Computed values

* CuFeSc2O5 in P-6m2: r2SCAN+U (remark: or more) electron effective mass in the heaviest direction 50 m0, highest hole effective mass in any crystal direction 50 m0